Computed values

## Pd5Se [C2/m], (010) surface, 10.8 Å film
SevenNet-0 (machine-learned potential) results
γ_surf: 0.83 J/m²